- 4H-SiC, H_i defect, 4H polytype, charge 0, spin 1/2, about C3v symmetry, nucleus: C with 4 Si at 1.88 to 1.91 Å and 1 H at 2.09 Å, 2.09 Å from the atom with the most spin, mean of 3 alike: r2SCAN on HSE06 geometries (remark: this charge is never the stable one; in a test radical the isotropic part was over 25% off the all-electron value) A_iso(¹³C) 24.5 MHz, axial component b of the carbon-13 hyperfine tensor (A∥ = a + 2b) 4.47 MHz